We ran r²SCAN on Re on Mo's site next to interstitial H in 2H-MoS2 (space group P63/mmc) (2H polytype, at the measured lattice, charge 0, atom: S with 1 H at 1.39 Å, 2 Mo at 2.45 Å and 1 Re at 2.87 Å, 1.4 Å from the defect) and found that its Bader charge of S (ground state) is -0.36 e and its change in the Bader charge of S (from the perfect crystal) is 0.26 e.
We ran r²SCAN on a defect pair of S substituting for O and Ti substituting for Hf (S_O–Ti_Hf) in monoclinic hafnium(IV) oxide (charge +2, on the O site with 3 Hf at 2.04 to 2.14 Å, atom: S with 1 O at 1.68 Å, 1 Ti at 2.33 Å and 5 Hf at 2.71 to 3.33 Å, part of the defect) and found that its Bader charge of S (ground state) is -0.01 e.